Compound; Space group; Functional; Theoretical bandgap energy [eV]; measured
monoclinic Y2ZnRhO6; P21/c; DFT (r2SCAN); 0.29; -
orthorhombic Se (elemental selenium); P212121; hybrid DFT (HSE06); 2.26; Se (hexagonal, P3121): band gap 1.74 eV (300 K, direct)
Sc3Au4In; P4/mmm; DFT (r2SCAN); 0.00; -
PbThF6; P2/c; r²SCAN+rVV10; 6.18; -
monoclinic BiMn7O12; C2/m; hybrid DFT (HSE06); 0.17; -
monoclinic BiInAl2S6; C2/c; hybrid DFT (HSE06); 2.22; -
orthorhombic Cu4ZnFeGe2S8; Amm2; hybrid DFT (HSE06); 1.87; -
Pd3VTe8; C2/m; hybrid DFT (HSE06); 0.00; -
trigonal Sr2ZnCoO2Se2; P3m1; DFT (r2SCAN); 1.39; -
tetragonal MgBeSi2P4; I-4; GW (G₀W₀@r²SCAN); 2.23; -
cubic Fr2CuAmBr6; Fm-3m; hybrid DFT (HSE06); 1.09; -
hexagonal PbSe (lead monoselenide); P63mc; hybrid DFT (HSE06); 0.45; PbSe (phase not stated): band gap 0.26 eV (300 K, thermal band gap)